First-principles data

Q: What does PBEsol on HSE06 geometries give for the complex formed by a F dopant on an O site and a Ge dopant on a La site (F_{O}–Ge_{La}) in hexagonal lanthanum oxide (S = 1/2 center of charge +1 and roughly Cs symmetry, on the O site coordinated by 6 La at 2.73 Å on average) (remark: this charge is never the stable one)?
A: The spin population summed over all F atoms is 0.01 electrons, the spin population summed over all Ge atoms is 0.38 electrons, the spin population summed over all La atoms is 0.09 electrons and the spin population summed over all O atoms is 0.51 electrons.

Task: estimate the r2SCAN on HSE06 geometries result for the complex formed by a F dopant on an O site and an Y dopant on a Hf site (F_{O}–Y_{Hf}) in monoclinic hafnium oxide (defect charge -1, S = 1/2, O position (3 × Hf, d_avg = 2.08 Å), ~C1 point symmetry).
Answer: spin population summed over all F atoms 0.01 electrons, spin population summed over all Hf atoms 0.64 electrons, spin population summed over all O atoms 0.35 electrons and spin population summed over all Y atoms 0.00 electrons

Q: What does DD-PBE0 on HSE06 geometries give for the complex formed by a F dopant on an O site and a Ga dopant on a Zr site (F_{O}–Ga_{Zr}) in monoclinic zirconia (P2_1/c, #14) (defect charge +1, S = 1/2, O position (3 × Zr, d_avg = 2.09 Å), ~C1 point symmetry) (remark: a lower, rearranged state exists)?
A: The spin population summed over all F atoms is 0.00 electrons, the spin population summed over all Ga atoms is -0.01 electrons, the spin population summed over all O atoms is 1.03 electrons and the spin population summed over all Zr atoms is -0.03 electrons.

Q: What does r2SCAN on HSE06 geometries give for the complex formed by a F dopant on an O site and an Y dopant on a Hf site (F_{O}–Y_{Hf}) in hafnium silicate (I4_1/amd, #141) (q = -1, S = 1/2, approximate Cs symmetry) (remark: this charge is never the stable one)?
A: The spin population summed over all F atoms is 0.00 electrons, the spin population summed over all Hf atoms is 0.07 electrons, the spin population summed over all O atoms is 0.41 electrons, the spin population summed over all Si atoms is 0.53 electrons and the spin population summed over all Y atoms is 0.00 electrons.

Task: estimate the DD-PBE0 on HSE06 geometries result for the complex formed by a F dopant on an O site and a N dopant on an O site (F_{O}–N_{O}) in zircon (ZrSiO4) (q = +1, S = 1/2, approximate Cs symmetry).
Answer: spin population summed over all F atoms 0.00 electrons, spin population summed over all N atoms 0.88 electrons, spin population summed over all O atoms 0.13 electrons, spin population summed over all Si atoms 0.01 electrons and spin population summed over all Zr atoms -0.02 electrons

Q: What does HSE give for the complex formed by a F dopant on an O site and an In dopant on a Sn site (F_{O}–In_{Sn}) in rutile tin dioxide (q = +1, S = 1/2, approximate Cs symmetry)?
A: The spin population summed over all F atoms is 0.00 electrons, the spin population summed over all In atoms is -0.01 electrons, the spin population summed over all O atoms is 1.02 electrons and the spin population summed over all Sn atoms is -0.02 electrons.

Q: What does PBEsol on HSE06 geometries give for the complex formed by a F dopant on an O site and an interstitial H atom (F_{O}–H_{i}) in α-quartz germanium dioxide (P3_121, #152) (charge state +1, total spin 1/2, approximate point group C1) (remark: this charge is never the stable one)?
A: The spin population summed over all F atoms is 0.00 electrons, the spin population summed over all Ge atoms is 0.46 electrons, the spin population summed over all H atoms is 0.01 electrons and the spin population summed over all O atoms is 0.53 electrons.